Simulation summary

With r2SCAN, we obtain for Ge1 Li1 Se2 (space group P-1) a bulk modulus B of 22 GPa.